Within HISS, the O-site F dopant in amorphous InGaZnO (In/Ga/Zn = 2/2/1) (O site originally coordinated by Zn (1.91 Å) and three In (2.14, 2.18, 2.25 Å), EF at the CBM, referenced to ½F2 and ½O2) (remark: a learned potential made the glass; not checked against measurements; one site in one model) is found to have a formation energy (charge +1) of -0.99 eV.

Within binary-encounter-Bethe (BEB) theory on Hartree-Fock orbitals with an ωB97M-V threshold, gaseous GeMeBr (name: bromo(methyl)germanium) (remark: not checked against measurements) is found to have an electron-impact ionization rate coefficient (Maxwellian electrons, kT = 2 eV) of 4.8e-16 m³/s, an electron-impact ionization rate coefficient (Maxwellian electrons, kT = 3 eV) of 3.5e-15 m³/s, an electron-impact ionization rate coefficient (Maxwellian electrons, kT = 5 eV) of 2e-14 m³/s and an electron-impact ionization rate coefficient (Maxwellian electrons, kT = 10 eV) of 9e-14 m³/s.

P63mc ZnO containing 1.2×10²¹ cm⁻³ of Lu_Zn substitutional defects (2.78% of Zn sites) (periodically repeated neutral dopants, lattice constants fixed at the undoped r2SCAN values, no SOC) was studied in LAK on r2SCAN geometries (remark: not checked against measurements), where its Fermi level above the conduction band edge (undoped host with as many electrons in rigid bands) equals 1.181 eV and its density of states at the Fermi level (undoped host with as many electrons in rigid bands) equals 2e+21 per eV per cm³.

The reaction Mo(MeCp)(CO)2(NO) → Mo(MeCp)(CO)2* + NO* (Mo(MeCp)(CO)2(NO) = dicarbonyl(methylcyclopentadienyl)(nitrosyl)molybdenum) on bare TiN(100) (1.16 nm² cell) was studied in optB88-vdW//r2SCAN+rVV10 (remark: not checked against measurements), where its reaction energy (from the separated reactants to the adsorbed products, with the surface annealed) equals -1.56 eV.

a metal-ferroelectric-metal stack of (001)-oriented P4mm PbTiO3 and Pt(001) electrodes at zero bias (17 cation planes thick, ending in PbO, fcc Pt strained to fit the film, abrupt single-domain model, with La in place of all the outermost cations at its top interface, polarized toward the top interface) was studied in LDA on r2SCAN+rVV10 geometries (remark: not checked against measurements; carriers spilled into the film in r2SCAN+rVV10, so barriers and fields reflect a pinned band edge, not the interface), where its out-of-plane electric field in the film (negative if it opposes the polarization) equals -4.0 MV/cm.

Within r2SCAN on HSE06 geometries, the point defect B_i in 4H-SiC (4H polytype, charge 0, spin 1/2, about Cs symmetry, nucleus: C with 4 Si at 1.86 to 1.89 Å, 2.81 Å from the atom with the most spin, mean of 2 alike) (remark: this charge is never the stable one) is found to have a net spin on the atom (in its Voronoi cell) of 0.018 electrons.

Pt migration by the vacancy mechanism in WSi2 in I4/mmm (on Si's site, paired with a vacancy of Si, rich limits set by the pure elements or spontaneous vacancies, ignoring other compounds) was studied in RPBE on r2SCAN geometries (remark: the same calculation in r2SCAN missed its lab check; may not be converged with the cell's size; diffusion in real samples may be far faster), where its activation energy of diffusion with equilibrium vacancies (W-rich) equals 1.97 eV and its activation energy of diffusion with equilibrium vacancies (Si-rich) equals 2.42 eV.

Within scalar-relativistic MP2, an isolated pair of neutral K and Tc atoms (lowest electronic state found, relative to the separate atoms) (remark: not checked against measurements; less sure, as one determinant describes the pair poorly) is found to have an interaction energy (2.4 Å apart) of 0.549 eV and an interaction energy (2.6 Å apart) of 0.055 eV.

Within RPBE ΔSCF on r2SCAN+rVV10 geometries, a C atom (bonded to O and W, and to 2 Si and Ti of the surface; one of 2 alike) of intact adsorbed W(CO)6 on bare TiSi2 (001) substrate (C54 phase) (coverage 0.64 × 10¹⁴ cm⁻²) (remark: its lab check passed, but had no case like this; the thin slab distorts; the surface is metastable, as it has a lower form; at best metastable, as a reacted form is lower) is found to have a core-level C 1s binding energy (from the Fermi level, calibrated to one measured line) of 284.14 eV.

Within HSE06 on r2SCAN geometries, an O atom (bonded to 1 In, 1 Ga and 1 Zn; 3.15 Å from the defect) at an O vacancy (charge 0; the missing O was bonded to 1 In, 1 Ga and 1 Zn; nearest metals Zn at 1.6 Å, Ga at 1.8 Å, In at 2.5 Å, Zn at 2.6 Å and In at 3.1 Å) in amorphous InGaZnO4 with a low mass density of 5.24 g cm⁻³ (remark: such values missed their lab check; a learned potential made the glass) is found to have a quadrupole coupling C_Q of ¹⁷O of 5.60 MHz.

AlB2-type LuB2 in P6/mmm (r2SCAN structure) was studied in HSE06, where its ballistic conductance per area (across the (0001) plane) equals 0.596 ×10¹⁵ S/m², its ballistic conductance per area (across the (10-10) plane) equals 0.651 ×10¹⁵ S/m², its ballistic conductance per area (across the (11-20) plane) equals 0.647 ×10¹⁵ S/m² and its ballistic conductance per area (across the (10-11) plane) equals 0.639 ×10¹⁵ S/m².

The etch step (*O)3SiF + CF2(g) → (*O)2SiF-CF2-*O (CF2 inserting into the Si-O back bond) on amorphous SiO2 slab terminated with OH at an areal density of 4.1 nm⁻² (at a site with one Si that starts bonded to F at 1.56, O at 1.61, O at 1.62 and O at 1.63 Å, whose 1.61 Å bond breaks, 1.45 nm² cell) was studied in r2SCAN+rVV10 (remark: one patch of a glass that a learned potential made; one site of one small amorphous model; the surface is metastable, as it has a lower form), where its Si-C distance at the transition state (a bond that the reaction forms) equals 1.93 Å, its O-C distance at the transition state (a bond that the reaction forms) equals 1.90 Å and its Si-O distance at the transition state (a bond that the reaction breaks) equals 1.75 Å.

A top Y atom (originally bonded to 5 O) carrying 1 tfac (the surface has 1 H on its O atoms; tfac = trifluoroacetylacetonate) on bare bixbyite Y2O3(111) (1.94 nm² cell) was studied in r2SCAN+rVV10 (remark: a state may be metastable), where its Bader charge of the Y atom equals 2.21 e, its total Bader charge of the ligands equals -0.92 e, its outward displacement of the Y atom equals 0.03 Å, its length of the Y atom's shortest bond to the surface equals 2.15 Å and its number of the Y atom's remaining bonds to the surface equals 5.

An N atom (bonded to 2 C and Sn, and to Ir of the surface; one of 2 alike) of intact adsorbed Sn(NMe2)4 on 0.25 ML O(fcc)/Ir(111)-(2×2) (coverage 0.98 × 10¹⁴ cm⁻²) was studied in r2SCAN ΔSCF on r2SCAN+rVV10 geometries (remark: its lab check passed, but had no case like this; partly dissociated, with a bond stretched by over 18%), where its core-level N 1s binding energy (from the Fermi level, calibrated to one measured line) equals 397.54 eV.

The point defect F_i in zinc-blende GaAs (charge state -1, free-carrier scattering neglected, defect concentration 1 × 10²⁰ cm⁻³, T = 300 K, RTA) was studied in HSE06 (partly with r2SCAN force constants) + T-matrix and Boltzmann transport (remark: the same calculation in r2SCAN missed its lab check on dopants that give free carriers; the defect's scattering is probably a little low), where its phonon frequency (below which 50% of the heat is carried) equals 1.9 THz and its phonon mean free path (below which 50% of the heat is carried) equals 100 nm.

adsorbed SiCl3 on Ni/Si-terminated NiSi(111) was studied in rev-vdW-DF2, where its shortest bond from adsorbate Si to surface Si equals 2.35 Å and its longest Cl-Si bond length within the adsorbate equals 2.07 Å.

Within transition-state theory on ωB97M(2)//PBE0-D3(BJ), the gas-phase reaction Ti(NiPr2)4 → TiH(NiPr2)3 + iPrN=CMe2 (remark: not checked against measurements) is found to have a log10 of the high-pressure rate constant in s⁻¹ (200 °C) of -7.8, a log10 of the high-pressure rate constant in s⁻¹ (300 °C) of -4.1 and a log10 of the high-pressure rate constant in s⁻¹ (400 °C) of -1.4.

Within harmonic transition-state theory on r2SCAN+rVV10//rev-vdW-DF2, the reaction Ru(C2H5)Cp(CO)2* + O* → Ru(cyclo[CCHCHCHCH])(C2H5)(CO)2* + OH* on Ru(10-11) (remark: the same calculation in rev-vdW-DF2 missed its lab check on barriers; a ligand is bound by another atom than usual; a pose with a barely broken bond is lower) is found to have a log10 of the backward rate constant in s⁻¹ (300 °C, per site at unit coverages) of -2.8.

A Hf atom (in Cl2H3HfN2; bonded to 2 N and 2 Cl, and to 4 N of the surface) of the adsorbed product of the step N-HfCl3* + N2H4 → N-HfCl2(NHNH2)* + HCl (earlier: HfCl4 binds at N-H and loses Cl as HCl) on β-Si3N4 (0001) with surface densities of 6.0 nm⁻² for NH2 and 6.0 nm⁻² for NH (coverage 0.67 × 10¹⁴ cm⁻²) was studied in r2SCAN ΔSCF on r2SCAN+rVV10 geometries (remark: not checked against measurements; the product may have lower forms; less sure for a transition metal in a compound), where its core-level Hf 4f7/2 binding-energy shift (relative to Hf bonded to 4 Cl in gaseous HfCl4) equals -4.27 eV, its initial-state part of the Hf 4f7/2 shift (relative to Hf bonded to 4 Cl in gaseous HfCl4) equals -2.89 eV and its final-state (screening) part of the Hf 4f7/2 shift (relative to Hf bonded to 4 Cl in gaseous HfCl4) equals -1.38 eV.

Within PBEsol on rescaled r2SCAN geometries, hydrogen trapped by the titanium vacancy in Ti2AlC in P63/mmc, No. 194 (3-fold Ti-coordinated H, one Al transferred from the Al to the Ti sublattice, relative to the defect-free host, chemical potentials from gaseous H2 and pure Ti) (remark: not checked against measurements) is found to have a solution energy (without zero-point energy) of 3.38 eV and a solution energy (with zero-point energy from r2SCAN) of 3.45 eV.

Within rev-vdW-DF2//r2SCAN+rVV10, 1,2,4-triazole adsorbed on Si0.5Ge0.5(100)-(2×1), with one H on each dimer atom (molecularly adsorbed at 0.82 per nm²) (remark: not checked against measurements; one random arrangement of the alloy) is found to have an adsorption energy (negative if bound) of -0.28 eV.

Within r2SCAN with spin–orbit coupling + Boltzmann transport with a constant mean free path, Li2MgIn in Fm-3m, No. 225 (r2SCAN-relaxed structure) (remark: the same calculation in r2SCAN missed its lab check) is found to have an apparent carrier density from the size of the mean Hall coefficient at 295 K of 5.25 ×10²² cm⁻³ and a Hall mobility at 295 K per nm of mean free path of 1.01 cm²/(V s).

Ge–Ge bond scission by OH⁻ in water for the germanium model cluster Ge(GeH3)(OH)2–GeH3 (with 3 extra explicit water molecules and 1 M etchant, via an associative route) was studied in LC-ωPBE-D3(BJ)/SMD//B3LYP-D4 (remark: this method missed its lab check; ωB97M-V's barriers for Ge and SiGe are far above those from measured etch rates), where its Gibbs energy barrier at 25 °C (largest rise from the reactants or any minimum reached first) equals 87.2 kJ/mol and its log10 of the Eyring rate per bond in s⁻¹ (25 °C, 1 mol/L of etchant) equals -2.5.

Within optB88-vdW//r2SCAN+rVV10, the reaction O-[C6H11]* + HfCl4 → O-HfCl3* + [C6H11]Cl at a full inhibitor layer of 3-hexyne (bound by hexyne + H* → C6H11*; 2.8 per nm²), less one molecule per cell, on Cu2O(100) with bridging OH at an areal density of 5.6/nm², standing in for copper's native oxide (1.43 nm² supercell) (remark: not checked against measurements; a surface atom is drawn up, over an unknown barrier; other bonds change too) is found to have a reaction energy (from the separated reactants to the separated products) of 1.51 eV.